Cu3GeO4 (C2/m) was studied in rev-vdW-DF2, where its DOS near EF (about ±0.4 eV) equals 0.403 states/eV per atom.
Within LDA, tetragonal lithium lanthanum bismuth oxide (LiLaBi₂O₇) (I4̄m2) (strained +1.8% in shear between [100] and [001]) (remark: doubtful) is found to have a DOS near EF (about ±0.4 eV) of 0.115 states/eV per atom.
Within r2SCAN, trigonal ordered Sn₀.₇₅Si₀.₇₅Ge₀.₅C (P3m1) is found to have a DOS near EF (about ±0.4 eV) of 0.132 states/eV per atom.
orthorhombic molybdenum niobium selenide (Mo₃NbSe₈) (Pmm2) was studied in SCAN (remark: doubtful), where its DOS near EF (about ±0.4 eV) equals 0.263 states/eV per atom.
monoclinic ordered Sn₀.₂₅Ge₀.₇₅ (Cm) (strained +4.5% in shear between [001] and [100]) was studied in PBE, where its DOS near EF (about ±0.4 eV) equals 0.112 states/eV per atom, its E_strain equals 5.122 meV atom⁻¹ and its shear stress equals 1.301 GPa.
Within PBEsol, SnCSi2Se8 (P3m1) (remark: doubtful) is found to have a DOS near EF (about ±0.4 eV) of 0.589 states/eV per atom.
Within PBE, trigonal Ga₆PAs₃Sb₂ (P3m1) is found to have a DOS near EF (about ±0.4 eV) of 0.439 states/eV per atom.
Within r2SCAN, MnVNP (Cc) (+1.6% biaxial strain in the (001) plane, other dimensions held) (remark: doubtful: the average over energy may be far from the value at the Fermi level itself, and can even change the other way) is found to have a DOS near EF (about ±0.4 eV) of 0.751 states/eV per atom.
Within PBE+D3(BJ), Nb3VSe8 (P3m1) (+1.12% shear strain between [0001] and [1-100]) is found to have a DOS near EF (about ±0.4 eV) of 0.650 states/eV per atom, a spin polarization P close to the Fermi level of -8.52 %, a largest local magnetic moment (spin contribution) of 0.832 μB, an E_strain of 0.156 meV atom⁻¹ and a shear stress of 0.217 GPa.
tetragonal W₂SO₉ (P4/mmm) was studied in LDA (remark: doubtful: the average over energy may be far from the value at the Fermi level itself, and can even change the other way), where its DOS near EF (about ±0.4 eV) equals 0.317 states/eV per atom.
Within PW91, tetragonal Pt-Ti compound PtTi (P4/mmm) (in the PtFe lattice) is found to have a DOS near EF (about ±0.4 eV) of 1.076 states/eV per atom.
cubic palladium selenide (PdSe₂) (Pa3̄) was studied in rev-vdW-DF2, where its DOS near EF (about ±0.4 eV) equals 0.567 states/eV per atom.
monoclinic hafnium titanium nitride (Hf₂TiN₃) (C2/m) (C2/m ordered phase) was studied in LDA, where its DOS near EF (about ±0.4 eV) equals 0.369 states/eV per atom.
Within PBE, orthorhombic PdGe is found to have a DOS near EF (about ±0.4 eV) of 0.297 states/eV per atom.
orthorhombic Ti-Ta-W-Co compound TiTaW₂Co₁₂ (Amm2) (+0.75% equibiaxial strain in (001)) was studied in LDA, where its DOS near EF (about ±0.4 eV) equals 0.989 states/eV per atom.
hexagonal tungsten tin telluride (WSn₃Te₈) (P6̄m2) was studied in rVV10, where its DOS near EF (about ±0.4 eV) equals 0.590 states/eV per atom.
cubic Cd₂As₂O₇ (Fd3̄m) was studied in PBE+D3, where its DOS near EF (about ±0.4 eV) equals 0.099 states/eV per atom.
rhombohedral Ni₃Li₂SbO₈ (R3̄m) (+4.5% equibiaxial strain in (0001)) was studied in PBE, where its DOS near EF (about ±0.4 eV) equals 0.396 states/eV per atom, its spin polarization P close to the Fermi level equals 93.82 % and its largest local magnetic moment (spin contribution) equals 0.772 μB.
Within r2SCAN, trigonal TaSi₂C₃ (P3m1) is found to have a DOS near EF (about ±0.4 eV) of 0.236 states/eV per atom.
Within PBEsol, monoclinic ordered Mg₀.₅Hg₀.₅Te₅ (C2/m) is found to have a DOS near EF (about ±0.4 eV) of 0.330 states/eV per atom.
Within r2SCAN, tetragonal NiCoIr₁₀Mg₄B₄ (P4/m) is found to have a DOS near EF (about ±0.4 eV) of 0.418 states/eV per atom, a spin polarization P close to the Fermi level of -19.13 % and a largest local magnetic moment (spin contribution) of 2.238 μB.
Within PBEsol, PtPd2Ni5Si8 (Pm) (-3% biaxial strain in the (100) plane) is found to have a DOS near EF (about ±0.4 eV) of 0.273 states/eV per atom, an E_strain of 21.98 meV atom⁻¹ and a mean in-plane stress (negative in compression) of -9.024 GPa.
FeCo3Pt2 (P3m1) was studied in r2SCAN, where its DOS near EF (about ±0.4 eV) equals 0.763 states/eV per atom, its spin polarization P close to the Fermi level equals -49.28 % and its largest local magnetic moment (spin contribution) equals 3.096 μB.
Within PBE, tetragonal Nb₅Ge₃ is found to have a DOS near EF (about ±0.4 eV) of 0.575 states/eV per atom.